Q: What does LDA give for iodine on the tellurium site (I(Te)) in Cs2PbTe2 in C2/c (on 1 of 12 sublattice sites) (remark: doubtful)?
A: The theoretical widest gap near the Fermi level is 0.660 eV.

Task: estimate the PBEsol result for Sr2Zr3O8 in C2/m.
Answer: theoretical widest gap near the Fermi level 3.859 eV and theoretical gap between filled and empty levels 3.859 eV

Q: What does B3PW91 give for indium on the aluminum site (In(Al)) in AgCuAl2S4 in I-42m (on 1 of 8 sublattice sites)?
A: The theoretical widest gap near the Fermi level is 2.625 eV and the theoretical gap between filled and empty levels is 2.625 eV.

Q: What does PBEsol give for P substituting for S (site 2 of 2) in a sheet of In4Se3S (1 in 4)?
A: The theoretical widest gap near the Fermi level is 1.049 eV and the theoretical gap between filled and empty levels is 0.209 eV.